First-principles data

compound  space group  functional  result
Sr3Pd2Sb4  No. 12  r²SCAN+rVV10  elastic stiffness constant C44 24.8 GPa; elastic stiffness constant C55 36.4 GPa; elastic stiffness constant C66 21.4 GPa; elastic stiffness constant C15 -15.2 GPa; elastic stiffness constant C25 -19.0 GPa; elastic stiffness constant C35 -17.2 GPa
CrCo2  Cmcm  r²SCAN  elastic stiffness constant C11 212 GPa; elastic stiffness constant C12 129 GPa; elastic stiffness constant C13 40.7 GPa; elastic stiffness constant C22 336 GPa; elastic stiffness constant C23 49.5 GPa; elastic stiffness constant C33 328 GPa
Rb2PdF6  No. 225  r²SCAN  elastic stiffness constant C11 32.1 GPa; elastic stiffness constant C12 13.9 GPa; elastic stiffness constant C44 9.9 GPa
C10H9BrCuNS  No. 2  r²SCAN+rVV10  elastic stiffness constant C44 10.2 GPa; elastic stiffness constant C55 3.8 GPa; elastic stiffness constant C66 2.2 GPa; elastic stiffness constant C14 -1.5 GPa; elastic stiffness constant C15 -0.8 GPa; elastic stiffness constant C16 0.6 GPa
Ca2ZnGa2  No. 12  r²SCAN  elastic stiffness constant C46 4.0 GPa
Y4Al4O11  P1  r²SCAN  elastic stiffness constant C44 158 GPa; elastic stiffness constant C55 138 GPa; elastic stiffness constant C66 95.5 GPa; elastic stiffness constant C14 2.0 GPa; elastic stiffness constant C15 -3.5 GPa; elastic stiffness constant C16 9.1 GPa
ZrNi4Ru  No. 216  r²SCAN  elastic stiffness constant C11 319 GPa; elastic stiffness constant C12 144 GPa; elastic stiffness constant C44 107 GPa
CsNa2Si17  Fd-3m  r²SCAN  elastic stiffness constant C11 163 GPa; elastic stiffness constant C12 40.7 GPa; elastic stiffness constant C44 57.8 GPa
MgFeScO4  Imma  r²SCAN+U  elastic stiffness constant C44 99.0 GPa; elastic stiffness constant C55 91.4 GPa; elastic stiffness constant C66 66.4 GPa
LiHoW2O8  No. 13  r²SCAN  elastic stiffness constant C46 16.3 GPa
BaCa2Bi2O7  No. 139  r²SCAN  elastic stiffness constant C11 169 GPa; elastic stiffness constant C12 118 GPa; elastic stiffness constant C13 65.4 GPa; elastic stiffness constant C33 167 GPa; elastic stiffness constant C44 42.2 GPa; elastic stiffness constant C66 56.7 GPa
FeIn2Te3Se  No. 1  r²SCAN+rVV10  elastic stiffness constant C24 3.2 GPa; elastic stiffness constant C25 0.3 GPa; elastic stiffness constant C26 -1.3 GPa; elastic stiffness constant C34 2.8 GPa; elastic stiffness constant C35 2.3 GPa; elastic stiffness constant C36 -0.9 GPa